First-principles data

According to DD-PBE0 on HSE06 geometries, Pt on Si's site next to interstitial O in diamond cubic Si (Fd-3m) (charge +1, spin 1/2, about Cs symmetry, nucleus: Si with 1 Pt at 2.33 Å and 3 Si at 2.35 to 2.37 Å, 2.33 Å from the atom with the most spin) (remark: probably depends on the cell's size; the isotropic part lacks core polarization) has a Si-29 contact hyperfine constant of -16.3 MHz and an anisotropic part b of the silicon-29 hyperfine interaction (where A∥ = a + 2b) of -13.1 MHz.